third transition state in the aqueous cleavage of the Hf-O bond of Hf(OH)3-OTi(OH)3 (a cluster model of doped or mixed HfO2) by HF2⁻, 3 further explicit waters, etchant at 1 mol/L, a path on which the metal first binds the new group; at this point: 3 H transfers / ωB97M-V/SMD//B3LYP-D4 / Hf-O Wiberg bond order (bond to the leaving group): 0.61 / intrinsic atomic orbital charge on the central Hf: 1.73 e / intrinsic atomic orbital charge on the leaving O: -0.86 e
third transition state in the aqueous cleavage of the Hf-O bond of Hf(OH)3-OSi(OH)3 (a cluster model of a silicate of Hf) by H3PO4, 3 further explicit waters, etchant at 1 mol/L, a path on which the metal first binds the new group; at this point: Hf-O breaks / ωB97M-V/SMD//B3LYP-D4 / Hf-O Wiberg bond order (bond to the leaving group): 0.07 / intrinsic atomic orbital charge on the central Hf: 1.77 e / intrinsic atomic orbital charge on the leaving O: -0.91 e
transition state in the aqueous cleavage of the Hf-O bond of Hf(OH)3-OHf(OH)3 (a cluster model of HfO2) by OH⁻, 4 further explicit waters, etchant at 1 mol/L, hydrolysis; at this point: Hf-O breaks / ωB97M-V/SMD//B3LYP-D4 / Hf-O Wiberg bond order (bond to the leaving group): 0.07 / intrinsic atomic orbital charge on the central Hf: 1.77 e / intrinsic atomic orbital charge on the leaving O: -0.86 e
the third intermediate in the aqueous cleavage of the Hf-O bond of Hf(OH)3-OHf(OH)3 (a cluster model of HfO2) by HF2⁻, no further explicit waters, etchant at 1 mol/L, a path on which the metal first binds the new group; at this point: with the bond whole and a new group other than water on the metal / ωB97M-V/SMD//B3LYP-D4 (remark: a structure keeps a stray imaginary mode) / Hf-O Wiberg bond order (bond to the leaving group): 0.48 / intrinsic atomic orbital charge on the central Hf: 1.86 e / intrinsic atomic orbital charge on the leaving O: -0.82 e
third transition state in the aqueous cleavage of the Hf-O bond of Hf(OH)3-OTi(OH)3 (a cluster model of doped or mixed HfO2) by H3PO4, 3 further explicit waters, etchant at 1 mol/L, a path on which the metal first binds the new group; at this point: Hf-O breaks / ωB97M-V/SMD//B3LYP-D4 / Hf-O Wiberg bond order (bond to the leaving group): 0.05 / intrinsic atomic orbital charge on the central Hf: 1.85 e / intrinsic atomic orbital charge on the leaving O: -0.77 e
second intermediate in the aqueous cleavage of the Hf-O bond of Hf(OH)3-OTi(OH)3 (a cluster model of doped or mixed HfO2) by F⁻, 3 further explicit waters, etchant at 1 mol/L, a path on which the metal first binds the new group; at this point: with the bond whole and a new group other than water on the metal / ωB97M-V/SMD//B3LYP-D4 / Hf-O Wiberg bond order (bond to the leaving group): 0.38 / intrinsic atomic orbital charge on the central Hf: 1.75 e / intrinsic atomic orbital charge on the leaving O: -0.81 e / Hf-F Wiberg bond order (new bond): 0.61
transition state in the aqueous cleavage of the Hf-O bond of Hf(OH)2F-OHf(OH)3 (a cluster model of HfO2) by OH⁻, 3 further explicit waters, etchant at 1 mol/L, hydrolysis; at this point: Hf-O breaks / ωB97M-V/SMD//B3LYP-D4 / Hf-O Wiberg bond order (bond to the leaving group): 0.07 / intrinsic atomic orbital charge on the central Hf: 1.80 e / intrinsic atomic orbital charge on the leaving O: -0.90 e
third transition state for cleavage of the Hf–O bond in the HfO$_2$ cluster model Hf(OH)$_3$-OHf(OH)$_3$ by HF$_2$⁻ in aqueous solution, 1 further explicit water, etchant at 1 mol/L, a path on which the metal first binds the new group; at this point: H transfer / ωB97M-V/SMD//B3LYP-D4 / Hf-O Wiberg bond order (bond to the leaving group): 0.44 / intrinsic atomic orbital charge on the central Hf: 1.78 e / intrinsic atomic orbital charge on the leaving O: -0.88 e